crystal	symmetry	system	theory	result
CrVCl6	-	2D sheet, +1% in-plane uniaxial strain perpendicular to the shortest lattice vector, other dimensions fixed	HSE06 hybrid DFT	net spin moment 0.62 μB/atom
Ba2CuMoSe6	I4/m	-	DFT-LDA	calculated energy gap 0.00 eV
Ba2BiTaO6	Pmm2	-	r2SCAN meta-GGA	average volume per atom 17.7 Å³ per atom
YGdP2	R-3m	-	DFT (PBE)	net spin moment 1.74 μB/atom
Ti2PBr	P-6m2	biaxially strained by +2% in the (0001) plane	DFT (PBE)	average volume per atom 17.6 Å³ per atom
ZrHfPb2O6	R3m	-	DFT (PBE)	calculated lowest direct bandgap 3.067 eV
GeSiN2O	Cm	-	PET-OMat-S (machine-learned potential)	average volume per atom 13.1 Å³ per atom
SnVTi2Se8	P-3m1	lattice fixed to that of Hf2VSnSe8	vdW-DF-cx	net spin moment 0.09 μB/atom